DFT results

Within LDA, Ta₂ZnAl (I4/mmm) (remark: doubtful) is found to have an average band velocity magnitude at EF of 4.969 10⁵ m/s.
FePdPt₂ (P4/mmm) (-1.5% uniaxial strain along [110]) was studied in PBEsol (remark: doubtful), where its average band velocity magnitude at EF equals 2.804 10⁵ m/s and its spin polarization ratio near the Fermi energy equals -46.67 %.
Ni2CuAl (P4/mmm) was studied in HSE06 (remark: doubtful), where its average band velocity magnitude at EF equals 7.599 10⁵ m/s.
Within rVV10, vulcanite CuTe (Pmmn) is found to have an average band velocity magnitude at EF of 6.628 10⁵ m/s.
Sc₂AgGa (P4/mmm) was studied in SG4 (remark: doubtful), where its average band velocity magnitude at EF equals 2.843 10⁵ m/s.
Within PBEsol, L12 LaSn3 (Pm-3m) is found to have an average band velocity magnitude at EF of 6.215 10⁵ m/s, an isotropically averaged Drude plasma energy of 7.087 eV and a (ρλ)_avg over directions of 9.324 10⁻¹⁶ Ω m².
CaLa₂Zn (P4/mmm) (-1.6% biaxial strain in the (100) plane) was studied in r2SCAN (remark: doubtful), where its average band velocity magnitude at EF equals 2.550 10⁵ m/s.
Within LDA, TaAgCo₂ (P4/mmm) (remark: doubtful) is found to have an average band velocity magnitude at EF of 2.214 10⁵ m/s.
Within r2SCAN+rVV10, BaIrNiCu (R3m) (+0.8% biaxial strain in the (0001) plane) (remark: doubtful) is found to have an average band velocity magnitude at EF of 3.016 10⁵ m/s.
Within PBEsol, ZrZnPb₂ (P4/mmm) (at 1.5 GPa) (remark: doubtful) is found to have an average band velocity magnitude at EF of 5.738 10⁵ m/s.
Within r2SCAN, BaRuTe (P6̄m2) (remark: doubtful) is found to have an average band velocity magnitude at EF of 3.013 10⁵ m/s.
LaAlSi (P6̄m2) (on the lattice of LaAlGe) was studied in r2SCAN (remark: doubtful), where its average band velocity magnitude at EF equals 4.295 10⁵ m/s.